compound	space group	system	method	remark	result
RuMgLi₂O₄	P2/m	neutral lithium-on-ruthenium antisite (LiRu), 32-atom host supercell	DFT-LDA	doubtful: the moment doesn't fit the electron count, so bands are partly filled on this k-mesh	theoretical gap between the highest occupied and lowest unoccupied levels 0.000 eV
MgCu6Al	P-6m2	Zn substituting for Al, 1 in 6	HSE06 hybrid DFT	-	density of states N(E) averaged over approximately EF ± 0.4 eV 0.237 states/eV per atom
W₁₄TiHf	Cmmm	-	vdW-DF2	-	density of states N(E) averaged over approximately EF ± 0.4 eV 0.476 states/eV per atom
Al₄Pt₃Sr₂Ge	P-4m2	lead at the germanium position (PbGe), substitution level 1/4	HSE06 hybrid DFT	-	density of states N(E) averaged over approximately EF ± 0.4 eV 0.405 states/eV per atom
In₂Ni	Fddd	(010) facet, 11.7 Å thick	HSE06 hybrid DFT	-	WF 4.0 eV
CuSr₂	C2/m	(010) facet, 6.4 Å thick	r2SCAN meta-GGA	doubtful	density of states N(E) averaged over approximately EF ± 0.2 eV 0.739 states/eV per atom
Cu₃SbTe₄	I-42m	-	HISS	-	density of states N(E) averaged over approximately EF ± 0.4 eV 0.121 states/eV per atom
PtAgCuAl3	Pmm2	-	r2SCAN meta-GGA	-	lattice constant a 4.144 Å; lattice parameter b 4.147 Å; lattice constant c 5.969 Å
In₃Se₂S₂	C2/m	(001) facet, 19.9 Å thick	PET-OMat-S (machine-learned potential)	-	E_surf 0.2 J/m^2
Fe₃MoHf₂	R-3m	-	DFT (PBEsol)	not the ground state	density of states N(E) averaged over approximately EF ± 0.4 eV 1.064 states/eV per atom; spin polarization near the Fermi level -16.72 %; largest on-site spin moment 0.674 μB
AgBSe₂	I-42d	(110) facet, 8.0 Å thick	TM	doubtful: it includes the strain energy of another functional's geometry	E_surf 0.3 J/m^2
Ti₆NO₂	P-31m	neutral oxygen vacancy defect (VO), 27-atom host supercell	BLYP	-	density of states N(E) averaged over approximately EF ± 0.4 eV 0.724 states/eV per atom